First-principles data

compound & space group & system & method & remark & result \\
\hline
orthorhombic Li$_3$AuS$_2$ & No. 72 & (010)-oriented surface, 5.6 Å film & DFT (PBEsol) & - & ⟨d$_{NN}$⟩ 2.381 Å; film thickness measured between the outermost atomic centers 4.405 Å; shortest nearest-neighbor distance 2.333 Å \\
wurtzite ZnTe & P63mc & (11-20) surface, 8.6 Å film & DFT (PBEsol) & - & ⟨d$_{NN}$⟩ 2.580 Å; film thickness measured between the outermost atomic centers 6.806 Å; shortest nearest-neighbor distance 2.560 Å \\
wurtzite InAs & P63mc & (10-10) surface, 18.7 Å film & DFT (PBEsol) & - & ⟨d$_{NN}$⟩ 2.615 Å; film thickness measured between the outermost atomic centers 16.70 Å; shortest nearest-neighbor distance 2.550 Å \\
orthorhombic Ca$_2$PtZn & No. 38 & (010)-oriented surface, 6.3 Å film & DFT (PBE) & - & ⟨d$_{NN}$⟩ 2.756 Å; film thickness measured between the outermost atomic centers 4.857 Å; shortest nearest-neighbor distance 2.540 Å \\
WAs & I41md & (110) surface, 3.5 Å film & DFT-LDA & - & ⟨d$_{NN}$⟩ 2.470 Å; film thickness measured between the outermost atomic centers 3.036 Å; shortest nearest-neighbor distance 2.448 Å \\
orthorhombic Ta$_2$VCN$_2$ & No. 38 & (010)-oriented surface, 4.5 Å film & DFT (PBE) & - & ⟨d$_{NN}$⟩ 1.928 Å; film thickness measured between the outermost atomic centers 3.293 Å; shortest nearest-neighbor distance 1.853 Å \\
monoclinic Pt$_2$GeSi & No. 14 & (001)-oriented surface, 3.7 Å film & DFT (PBEsol) & - & ⟨d$_{NN}$⟩ 2.445 Å; film thickness measured between the outermost atomic centers 2.984 Å; shortest nearest-neighbor distance 2.413 Å \\
trigonal InGaSe$_2$ & No. 164 & atomically thin sheet, 3 layers & PBE+D3(BJ) & - & ⟨d$_{NN}$⟩ 2.571 Å; thickness t measured between outermost atomic centres 21.52 Å; average spacing between neighboring layers 8.196 Å \\
ZnS & - & slab cut parallel to the (10$\bar{1}$0) plane, about 10 Å thick, with Te for the outermost S & DFT (PBEsol) & - & ⟨d$_{NN}$⟩ 2.338 Å; thickness t measured between outermost atomic centres 9.015 Å; first-neighbor distance from a substitutional site to the film's host atoms 2.485 Å \\
EuGe2-type CaSi$_2$ & No. 164 & (11$\bar{2}$0)-oriented surface, 9.7 Å film & DFT (PBEsol) & - & ⟨d$_{NN}$⟩ 2.609 Å; film thickness measured between the outermost atomic centers 8.181 Å; shortest nearest-neighbor distance 2.351 Å \\
trigonal InAl$_2$Sb$_3$ & No. 156 & (11$\bar{2}$0)-oriented surface, 6.7 Å film & DFT (PBE) & - & ⟨d$_{NN}$⟩ 2.711 Å; film thickness measured between the outermost atomic centers 5.286 Å; shortest nearest-neighbor distance 2.669 Å \\
trigonal B$_2$PSb & No. 156 & (11$\bar{2}$0)-oriented surface, 3.5 Å film & DFT (PBE) & - & ⟨d$_{NN}$⟩ 1.937 Å; film thickness measured between the outermost atomic centers 2.369 Å; shortest nearest-neighbor distance 1.848 Å \\
tetragonal Ga$_3$Al$_2$Sb$_5$ & No. 119 & (100)-oriented surface, 6.6 Å film & DFT (PBE) & - & ⟨d$_{NN}$⟩ 2.689 Å; film thickness measured between the outermost atomic centers 4.946 Å; shortest nearest-neighbor distance 2.676 Å \\
body-centered tetragonal In & - & (001)-oriented surface, 6.7 Å film & r2SCAN meta-GGA & - & ⟨d$_{NN}$⟩ 3.288 Å; film thickness measured between the outermost atomic centers 4.494 Å; shortest nearest-neighbor distance 3.288 Å \\
monoclinic Hf$_2$CoNi$_3$Si$_4$ & No. 8 & (010)-oriented surface, 5.6 Å film & DFT (PBEsol) & doubtful: the cell's symmetry or starting geometry may have kept it from a lower structure & ⟨d$_{NN}$⟩ 2.311 Å; film thickness measured between the outermost atomic centers 4.167 Å; shortest nearest-neighbor distance 2.150 Å \\
ZrSnS4 & P2/m & sheet, 4 layers & PBE+D3(BJ) & - & ⟨d$_{NN}$⟩ 2.554 Å; thickness t measured between outermost atomic centres 20.25 Å; average spacing between neighboring layers 5.766 Å \\
orthorhombic PdNiGeSi & No. 31 & (100)-oriented surface, 5.2 Å film & DFT (PBEsol) & - & ⟨d$_{NN}$⟩ 2.306 Å; film thickness measured between the outermost atomic centers 3.465 Å; shortest nearest-neighbor distance 2.244 Å \\
cubic Li$_3$Sb & No. 225 & (110)-oriented surface, 9.3 Å film & DFT (PBE) & - & ⟨d$_{NN}$⟩ 2.718 Å; film thickness measured between the outermost atomic centers 7.183 Å; shortest nearest-neighbor distance 2.691 Å \\
Mg2ZnO3 & Immm & (001) surface, 17.9 Å film & DFT (PBEsol) & - & ⟨d$_{NN}$⟩ 2.070 Å; film thickness measured between the outermost atomic centers 16.45 Å; shortest nearest-neighbor distance 1.997 Å \\
Pb6SSe2Te3 & C2/m & (010) surface, 6.6 Å film & DFT (PBEsol) & - & ⟨d$_{NN}$⟩ 2.981 Å; film thickness measured between the outermost atomic centers 4.565 Å; shortest nearest-neighbor distance 2.862 Å \\
anatase TiO2 & I41/amd & (110) surface, 8.0 Å film & DFT (PBEsol) & - & ⟨d$_{NN}$⟩ 1.825 Å; film thickness measured between the outermost atomic centers 6.991 Å; shortest nearest-neighbor distance 1.780 Å \\
HgMg2SeTe2 & Imm2 & (100) surface, 9.0 Å film & DFT (PBEsol) & - & ⟨d$_{NN}$⟩ 2.668 Å; film thickness measured between the outermost atomic centers 7.191 Å; shortest nearest-neighbor distance 2.556 Å \\
hexagonal NaMo$_3$Se$_3$ & No. 176 & (0001)-oriented surface, 11.3 Å film & DFT (PBE) & - & ⟨d$_{NN}$⟩ 2.660 Å; film thickness measured between the outermost atomic centers 9.140 Å; shortest nearest-neighbor distance 2.480 Å \\
trigonal AuCuSb$_2$ & No. 164 & (10$\bar{1}$0)-oriented surface, 3.8 Å film & DFT (PBE) & - & ⟨d$_{NN}$⟩ 2.667 Å; film thickness measured between the outermost atomic centers 1.927 Å; shortest nearest-neighbor distance 2.664 Å \\